Compound; System; Method; Shortest N-W distance from the solute [Å]; Bader charge of the N solute [e]; Voronoi volume of the N solute [Å³]
bcc W symmetric tilt Σ9 (114)/[1-10] GB with N solute; lowest-energy site, one solute atom per 0.85 nm²; DFT (r2SCAN); 2.04; -1.55; 11.5